crystal	symmetry	case	theory	remark	result
OH-terminated β-Ga2O3(010) with 5.8 terminal OH/nm² plus 5.8 bridging OH/nm²	-	reaction O-H* + InCl3 → O-InCl2* + HCl (first ligand exchange), 1.37 nm² cell	RPBE//r²SCAN+rVV10	not checked against measurements; a more strongly bound state lies off this path	pre-reaction adsorption energy, negative when bound -0.09 eV
a-InGaZnO (In:Ga:Zn = 1:4:1)	-	O atom (neighbours Ga at 1.82 Å (which has 4 O), Ga at 1.87 Å (5 O), Ga at 2.03 Å (5 O); 2.81 Å from the defect) at an O vacancy (charge 0; the missing O was bonded to 1 In and 2 Ga; nearest metals Ga at 1.8 Å, In at 1.8 Å, Ga at 2.6 Å, Ga at 3.3 Å and Ga at 3.3 Å), 1 eV broadening, energy scale calibrated to ZnO's measured peak	r²SCAN with half a core hole	not checked against measurements; a learned potential made the glass	O K-edge XAS peak cross-section (1st of 4 peaks) 0.93 Mb; peak absorption cross section at the oxygen K edge (2nd peak out of 4) 1.31 Mb; O K-edge XANES peak cross-section (peak 3 of 4) 0.90 Mb; O K-edge NEXAFS peak height (absolute cross section, 4th of 4 peaks) 0.40 Mb
OH-terminated α-cristobalite SiO2(101), 4.9 single SiOH/nm²	-	reaction O-AlMe(OiPr)* + OH → O-Al(OH)(OiPr)* + Me (ligand's substitution by a radical; following O-H* + AlMe2(OiPr) → O-AlMe(OiPr)* + CH4; the grafted Al is bonded to one O and one OH of the surface), 1.63 nm² cell	rev-vdW-DF2//r²SCAN+rVV10	not checked against measurements; a barrierless path may exist; an electron probably moves on adsorption; the saddle may be that of another motion; the surface has already gained unpaired spins	energy barrier measured from the adsorbed state 0.37 eV
a-InGaZnO (In:Ga:Zn = 3:2:1)	-	In atom (bonded to 5 O; 3.61 Å from the defect) at an O vacancy (charge +2; the missing O was bonded to 1 In, 1 Ga and 2 Zn; nearest metals In at 2.2 Å, Zn at 2.3 Å, Ga at 2.5 Å, Zn at 2.6 Å and In at 3.6 Å)	r²SCAN	not checked against measurements; a learned potential made the glass; includes a lasting rearrangement of the glass; without the cell's charged background, about 0.2 eV higher per unit of positive charge; with the core hole its sign may differ	initial-state indium 1s core-electron binding energy minus its mean value in the film without defects -0.06 eV; initial-state indium 1s core-electron binding energy minus that of the same atom without the defect 0.05 eV
fluorinated monoclinic HfO2(-111) with a surface F density of 18.3 × 10¹⁴ cm⁻²	-	C atom (bonded to 3 H and N; one of 8 alike) of intact adsorbed Sn(NMe2)4, coverage 0.76 per nm²	r²SCAN on r²SCAN+rVV10 geometries	the surface is metastable, as it has a lower form; a bond of the surface opens	Bader atomic charge q(C) in the electronic ground state 0.28 e; Q_Bader of C (final state, incl. core-hole charge) -0.80 e; Bader electron gain ΔN of the adsorbate in response to core ionization (overestimates the transferred charge) 0.08; peak-to-peak variation of the initial-state carbon 1s shift among like atoms 0.63 eV
amorphous Ga-Zn-O with Ga:Zn = 2:1	-	Ga atom (bonded to 4 O; 3.52 Å from the defect) at an O vacancy (charge 0; the missing O was bonded to 2 Ga and 2 Zn; nearest metals Zn at 2.1 Å, Ga at 2.2 Å, Ga at 2.2 Å, Zn at 2.3 Å and Ga at 3.5 Å)	r²SCAN	such values missed their lab check; a learned potential made the glass	⁷¹Ga quadrupolar coupling constant C_Q 7.5 MHz; asymmetry η_Q of the quadrupole coupling tensor 0.55
AlSc	Pm-3m	unsupported (100) film with a thickness of 1.86 nm, made, 11 atomic layers, both faces Al-terminated	RPBE on rescaled r²SCAN geometries	not checked against measurements	formation energy per atom relative to the bulk compound at 0 K (chemical potential of excess atoms taken from aluminum metal) 0.137 eV atom⁻¹; 0 K surface excess energy per nominal area with a metallic Al reservoir for off-stoichiometric atoms 1.04 J/m²
MgO	-	Mn_Mg, charge +2, spin 3/2, about Oh symmetry, nucleus: Mn with 6 O at 1.93 Å, part of the defect and with the most spin	HSE	-	N↑ − N↓ in the atom's Voronoi cell 3.004 electrons; integrated s spin density inside the atomic PAW sphere 0.017 electrons; p-projected spin magnetization within the atom's PAW sphere 0.032 electrons; integrated d spin density inside the atomic PAW sphere 2.962 electrons
aqueous cleavage of the Ge-Ge bond of Ge(GeH3)3-GeH3 (a cluster model of germanium) by F⁻ with NH4⁺	-	3 further explicit waters, etchant at 1 mol/L, its parts already together, direct path with no adduct	ωB97M-V/C-PCM//B3LYP-D4	this method missed its lab check; no saddle was found, so a constrained structure stands in for it	free energy of TS1 (forming Ge-F, breaking Ge-Ge) relative to isolated reactants at 25 °C 154.7 kJ mol⁻¹
AsGa	-	nearest-neighbor Si_As–V_As pair, net spin 1 μB at charge +1 and 0 μB at charge 0	DD-r²SCAN	one charge is never the lowest (negative U); one vibration describes it poorly; from an extrapolated curve; such values missed their lab check	dimensionless Huang–Rhys coupling constant S for the defect relaxing in charge state +1 from its charge 0 geometry 73
O-O-bond-conserving cleavage of the Si-N bond of Si(NHSiH3)(OH)2-NHSiH3 by anionic HO2⁻ in water (cluster model of silicon nitride)	-	3 further explicit waters, etchant at 1 mol/L, associative path	ωB97M-V/SMD//B3LYP-D4	this method missed its lab check; the change with temperature is unreliable; ωB97M-V's Si-N barriers are far below those from measured etch rates	maximum Gibbs energy rise from the reactants or any minimum to a later transition state at 80 °C 65.7 kJ mol⁻¹; common logarithm of the transition-state theory (TST) rate per bond per second in 1 molar etchant at 80 °C 3.1
HfZrO4	Pc	Y on Zr's site next to interstitial H, net spin 1 μB at charge -1 and 0 μB at charge -2, in a metastable form at charge -1	r²SCAN	one charge is never the lowest (negative U); from an extrapolated curve; such barriers missed their lab check, and real ones can be far lower	classical barrier for electron capture at charge state -1 (configuration-coordinate diagram) 0.02 eV
gaseous CoCp(PMe3)	-	name: (cyclopentadienyl)(trimethylphosphine)cobalt	binary-encounter-Bethe (BEB) theory on Hartree-Fock orbitals with an ωB97M-V threshold	not checked against measurements	⟨σ_ion v⟩ for Maxwellian electrons at kT_e = 2 eV 1.5e-15 m³/s; ⟨σ_ion v⟩ for Maxwellian electrons at kT_e = 3 eV 7.9e-15 m³/s; ⟨σ_ion v⟩ for Maxwellian electrons at kT_e = 5 eV 4e-14 m³/s; ⟨σ_ion v⟩ for Maxwellian electrons at kT_e = 10 eV 1.8e-13 m³/s
a free-standing (010) film of 2 cation layers cut from polar orthorhombic (Pca21) ZrO2	-	polar axis c, with 2 H2O taken up on each face per 27 Å² cell	r²SCAN+rVV10	not checked against measurements	bulk-referenced out-of-plane strain between cation planes 1 and 2 (labeled from the surface, two-face average) -1.9 %
H2 adsorbed on Al-terminated θ-CuAl2(001) precovered with 21.9 H per nm²	-	1.46 nm² cell	optB88-vdW//rev-vdW-DF2	the same calculation in rev-vdW-DF2 missed its lab check on clean surfaces; a stray imaginary mode, so a lower structure may lie near	ΔE_ads (negative for stable adsorption) -0.06 eV; change in adsorption energy relative to the clean surface (positive = weaker binding) 0.01 eV
reaction AlH3(N(CH3)3)* → AlH2(N(CH3)3)* + H* on Al/Ir-terminated IrAl(110) precovered with 9.8 F per nm²	-	1.02 nm² cell	optB88-vdW//rev-vdW-DF2	the same calculation in rev-vdW-DF2 missed its lab check on clean surfaces' barriers; the surface itself rearranges; a bond is so stretched that an adsorbate may be little more than its pieces; the layer rearranges into a lower form than its reference; it may split as it lands; the layer has a lower arrangement that the search missed; counts from the reactant's rearranged layer; the top may be too high, as its layer is in a higher form than the reactant's; the search may have missed a lower arrangement of the layer; may include a further rebuilding of the surface	E_TS − E_IS, with the adsorbed reactant as initial state 0.44 eV